DFT results

When one B atom captured by the Si monovacancy in pentatitanium trisilicide (Ti₅Si₃) in P6₃/mcm is calculated with r2SCAN (remark: not checked against measurements), the log10 of the vacancy concentration per host atom required to trap 50% of the B at 100 °C is -25.6, the log10 of the vacancy concentration per host atom required to trap 50% of the B at 400 °C is -14.8 and the log10 of the vacancy concentration per host atom required to trap 50% of the B at 800 °C is -9.8.